First-principles data

[LDA] polar orthorhombic (Pca21) HfO2 with Y on 6.25% of the cation sites and W on 3.12% of the cation sites, fully relaxed, single Hf29Y2WO64 SQS (remark: not checked against measurements): unit-cell dimension a = 5.193 angstrom, b = 4.992 angstrom, c-axis lattice constant = 5.012 angstrom
[r2SCAN+rVV10] zinc blende GaN with Li on 12.5% of the cation sites and Hf on 25% of the cation sites, stress-free, one quasi-random Ga30Hf12Li6N48 cell (remark: not checked against measurements): unit-cell dimension a = 4.614 angstrom